Computed values

a shorted capacitor of polar (Pca21) Hf0.5Zr0.5O2 (001) between HfN(110) electrodes, 8 cation planes thick, ordered alloy, rock-salt HfN strained to fit the film, abrupt single-domain model, polarization counted from cubic fluorite | r2SCAN+rVV10 (remark: this method missed its lab check; the electrode is strained by up to 5.1%; includes any change in the interface's bonding) | effective screening length: 0.051 Å
wurtzite-phase Ga0.67Sc0.33N (0001) layer between two grounded Zr (0001) contacts, 8-cation-layer film, minority cations ordered in zigzag chains, hcp-Zr electrodes strained to the film lattice, monodomain | r2SCAN+rVV10 (remark: this method missed its lab check; an interface reacted; rough, as the potential in the film isn't linear; includes any change in the interface's bonding) | effective screening length: -0.013 Å
short-circuited Fe(001)/PbTiO3(001)/Fe(001) capacitor with a tetragonal P4mm film, 17 cation layers, TiO2-terminated, bcc Fe strained to match the film, abrupt interfaces, single domain | r2SCAN+rVV10 (remark: this method missed its lab check; carriers spilled into the film in r2SCAN+rVV10, so barriers and fields reflect a pinned band edge, not the interface; includes any change in the interface's bonding) | effective screening length: 0.022 Å